Formula, Space group, Method, C33 [GPa], C44 [GPa], C66 [GPa], experiment
Cr2GaC, P63/mmc, rVV10, 305, 120, 110, -
Ti2InC MAX phase, -, MS2, 269, 95.0, 119, -
antifluorite diberyllium boride, -, optB86b-vdW, 262, 136, 136, -
hcp dysprosium, P63/mmc, AM05, 88.1, 25.1, 26.3, "C33 78.71 GPa (α, hcp, single crystal, 298 K, adiabatic), C44 24.3 GPa (single crystal), C66 26.4 GPa (hexagonal, single crystal, 4.2 K)"